First-principles data

formula	symmetry	case	method	remark	result
4H-SiC	-	Pt in an interstitial position (Ptᵢ), 4H polytype, charge +2, atom: Pt with 3 C at 1.84 to 2.15 Å and 4 Si at 2.19 to 2.55 Å, part of the defect	r2SCAN ΔSCF	such values missed their lab check, which had only other elements	Pt 4f core-level shift with respect to the platinum interstitial in the 0 charge state 1.87 eV; initial-state term of ΔE_B(Pt 4f) (reference: interstitial Pt, defect charge 0) 2.06 eV; final-state screening term in ΔE_B(Pt 4f) relative to Pt_i(q = 0) -0.19 eV
ordered Hf₀.₅Zr₀.₅O₂	Pc	substitutional Pt on the Hf site (PtHf), polar orthorhombic phase, Hf and Zr in alternate (001) planes, charge -4, atom: Pt with 3 O at 2.03 to 2.40 Å, 1 Hf at 2.61 Å and 2 Zr at 2.73 to 2.89 Å, part of the defect	HSE06 ΔSCF on r2SCAN geometries	such values missed their lab check, which had only other elements	Pt 4f core-level binding energy shift relative to substitutional Pt on the Hf site in charge state -2 -2.34 eV